Calculated properties

| crystal | system | method | Y-centred 4d character of the orbital holding the additional electron in the structurally relaxed anion [%] | Y-centred 5s character of the orbital holding the additional electron in the structurally relaxed anion [%] | C-centred 2p character of the orbital holding the additional electron in the structurally relaxed anion [%] | fraction of the relaxed anion's excess-electron orbital outside the occupied free-atom shells [%] | RMS radius of the excess-electron orbital in the relaxed anion [Å] |
|---|---|---|---|---|---|---|---|
| gaseous YCp2H | name: bis(cyclopentadienyl)hydridoyttrium | ωB97M-V//ωB97X-D3(BJ) | 40 | 25 | 10 | 24 | 2.9 |